{"formula": "ZnTe", "case": "Al_Zn, 1×10²⁰ cm⁻³ of defects in the +1 charge state, neglecting phonon-carrier scattering", "xc": "PBEsol (partly with r2SCAN force constants) + T-matrix and Boltzmann transport", "remark": "the same calculation in r2SCAN missed its lab check on dopants that give free carriers; the defect's scattering is probably a little low", "average phonon-defect relaxation rate 1/τ at 0.5 THz, force-constant change only [ns⁻¹]": 0.014, "average phonon-defect relaxation rate 1/τ at 1 THz, force-constant change only [ns⁻¹]": 0.38, "average phonon-defect relaxation rate 1/τ at 1.5 THz, force-constant change only [ns⁻¹]": 7.4, "average phonon-defect relaxation rate 1/τ at 2 THz, force-constant change only [ns⁻¹]": 8.0}